Calculated properties

Task: estimate the DFT-r2SCAN result for the cesium gold titanium sulfide Cs2Au2TiS4 (No. 21).
Answer: volume 27 Å³/atom

Task: estimate the PET-OMat-S (machine-learned potential) result for Sc2Zn (Cmcm).
Answer: formation energy -0.2 eV/atom

Q: What does DFT (LDA) give for the calcium molybdenum oxide Ca2MoO5 (No. 5) (under 9 GPa pressure)?
A: The theoretical band gap is 2.8 eV.

Task: estimate the DFT-PBEsol result for the platinum telluride PtTe (No. 63).
Answer: phonon-limited resistivity at 300 K 12 μΩ cm